DFT results

formula; symmetry; method; ⟨ε2^inter⟩ (800–2500 nm)
ScIr6Ga5; Cmmm; r2SCAN; 25
Sc4NiC2Bi; P-6m2; r2SCAN; 23
CaPdZnSn2; I-4m2; r2SCAN; 18
YTi4Rh5; P4/mmm; r2SCAN; 37
Sn3AsTeSe; P21/m; r²SCAN+rVV10; 20
Y5Ga2B8; P4/mbm; r2SCAN; 28
Sc5Ni4Si6; Immm; r2SCAN; 27
Mn2InC; P63/mmc; r2SCAN; 31
Pd5Au2Zn; I4/mmm; r2SCAN; 40
Zr2Se3; C2/m; r2SCAN; 15
Sn4AsSeS2; P2/m; r²SCAN+rVV10; 9.7
Sc2Hf2C3; C2/m; r2SCAN; 17
Sc2ZrRu5B2; P4/mbm; r2SCAN; 44
Pr2Zn17; R-3m; r2SCAN; 46
ZrMn6Ge6; P6/mmm; r2SCAN; 37
LaAg3Al; I4mm; r2SCAN; 42
Sc4GaTeSe2; P2/m; r2SCAN; 18
Ba2In3Sn; Cm; r2SCAN; 25
Cr2MnGeN; I4/mcm; r2SCAN; 24
CuSe2; C2/m; r2SCAN; 8.2
Hf2Rh4Pd2B; I4/mmm; r2SCAN; 19
Pt2Cu; Cmcm; r2SCAN; 67
Pd4AuGa; Cmmm; r2SCAN; 44
Hf4AlGe; I422; r2SCAN; 29
TiRh4Zn2Ge; P4/mmm; r2SCAN; 20
La2Pd3CuSb4; P-4m2; r2SCAN; 28
MgZr2Nb; P4/mmm; r2SCAN; 37
Sr2Ru2CP2; C2/m; r2SCAN; 16
Ti5TaC5; C2/m; r2SCAN; 27
ScMg4Au5; P4/mmm; r2SCAN; 39
Ba5Si6; Cmmm; r2SCAN; 17
VFe2Ni; P4/mmm; r2SCAN; 33